Formula  Space group  System  Method  Remark  Result
rhombohedral KPrTe2  No. 166  (11-20) facet, t_film = 4.6 Å  HSEsol  -  magnetization M 0.5 Bohr magnetons per atom
tetragonal FeInTi2  No. 123  (110) facet, t_film = 8.2 Å  MS-B86bl  -  work function 4.3 eV
tetragonal CaMnSb2  No. 129  -  PBEsol+DMFT  not the ground state  largest persistent d-electron local moment in the paramagnet 3.824 μB; maximum short-time (τ = 0) d-shell moment 3.914 μB
tetragonal Fe2MnRh9  No. 123  neutral vacancy on the rhodium sublattice (site 1 of 4), supercell of 48 atoms  PBEsol  not the ground state  N(E) within ~0.4 eV of E_F 1.224 states/eV per atom; spin polarisation near the Fermi level 25.00 %; highest spin moment of any atom 2.927 μB